Calculated properties

Calculations on SnPdPr (space group P-62m, hexagonal) with r2SCAN with the coupling to phonons yield a γ (r2SCAN) of 2.71 mJ/(mol K²).
With r2SCAN with the coupling to phonons, we obtain for W7Ti (space group P4/mmm, tetragonal) a γ (r2SCAN) of 7.59 mJ/(mol K²).
With r2SCAN with the coupling to phonons, we obtain for Sc5SiSe5 (space group C2/m, monoclinic) a γ (r2SCAN) of 6.98 mJ/(mol K²).
With r2SCAN with the coupling to phonons, we obtain for CdPt7Sb2 (space group I4/mmm, tetragonal) a γ (r2SCAN) of 12.39 mJ/(mol K²).